amorphous InGaZnO4 quenched at 3 K/ps, O atom (bonded to 2 Ga and 2 Zn; 3.06 Å from the defect) at an O vacancy with one H 2.2 Å away (charge -1; as H on metal; the missing O was bonded to 2 Ga and 1 Zn; the metals nearest to the vacant site are Ga at 1.6 Å, Ga at 1.6 Å, Zn at 2.1 Å, Ga at 3.2 Å and Zn at 3.4 Å) / r2SCAN (remark: not checked against measurements; a learned potential made the glass; metals trap two of the electrons, and in HSE06 such forms are almost never as stable as charge +1; without the cell's charged background, about 0.2 eV higher per unit of positive charge; with the core hole its sign may differ) / O 1s binding energy shift without final-state effects, relative to the O average in the defect-free film: 0.06 eV / initial-state ΔBE(O 1s) vs. the same atom without the defect: -0.33 eV
amorphous In-Ga-Zn oxide (In:Ga:Zn = 1:1:4), O atom (bonded to 1 In and 3 Zn; 2.88 Å from the defect) at an O vacancy holding one H (charge -1; as H on metal; the missing O was bonded to 1 Ga and 2 Zn; nearest metals Zn at 1.4 Å, Ga at 1.8 Å, Zn at 2.0 Å, Zn at 3.4 Å and In at 3.6 Å) / r2SCAN (remark: not checked against measurements; a learned potential made the glass; it may ionize in a larger cell; metals trap two of the electrons, and in HSE06 such forms are almost never as stable as charge +1; without the cell's charged background, about 0.2 eV higher per unit of positive charge; with the core hole its sign may differ) / O 1s binding energy shift without final-state effects, relative to the O average in the defect-free film: -0.38 eV / initial-state ΔBE(O 1s) vs. the same atom without the defect: -0.08 eV
amorphous GaZnO_x (Ga/Zn = 2/1), O atom (bonded to 2 Ga and 1 Zn; 2.20 Å from the defect) at interstitial H (charge -1; as a hydroxyl; nearest metals Ga at 2.5 Å, Zn at 2.5 Å, Zn at 2.5 Å, Ga at 3.0 Å and Ga at 3.0 Å) / r2SCAN (remark: not checked against measurements; a learned potential made the glass; metals trap two of the electrons; includes a lasting rearrangement of the glass; without the cell's charged background, about 0.2 eV higher per unit of positive charge; with the core hole its sign may differ) / O 1s binding energy shift without final-state effects, relative to the O average in the defect-free film: -0.04 eV / initial-state ΔBE(O 1s) vs. the same atom without the defect: 0.30 eV
amorphous In-Ga-Zn oxide (In:Ga:Zn = 2:3:1), O atom (bonded to 1 In and 2 Ga; 2.93 Å from the defect) at interstitial H (charge -1; as H on metal; nearest metals Ga at 1.5 Å, Ga at 2.4 Å, Ga at 2.8 Å, Ga at 3.1 Å and Ga at 3.3 Å) / r2SCAN (remark: not checked against measurements; a learned potential made the glass; usually not the lowest form at this charge; includes a lasting rearrangement of the glass; without the cell's charged background, about 0.2 eV higher per unit of positive charge; with the core hole its sign may differ) / O 1s binding energy shift without final-state effects, relative to the O average in the defect-free film: -0.50 eV / initial-state ΔBE(O 1s) vs. the same atom without the defect: 0.04 eV
amorphous GaZnO_x (Ga/Zn = 1/1), O atom (bonded to 2 Ga and 2 Zn; to 2 Ga and 1 Zn without the defect; 3.09 Å from the defect) at interstitial H (charge -1; as a hydroxyl; nearest metals Ga at 2.5 Å, Ga at 2.6 Å, Zn at 2.6 Å, Zn at 2.9 Å and Zn at 3.4 Å) / r2SCAN (remark: not checked against measurements; a learned potential made the glass; metals trap two of the electrons; includes a lasting rearrangement of the glass; without the cell's charged background, about 0.2 eV higher per unit of positive charge; with the core hole its sign may differ) / O 1s binding energy shift without final-state effects, relative to the O average in the defect-free film: 0.26 eV / initial-state ΔBE(O 1s) vs. the same atom without the defect: 0.05 eV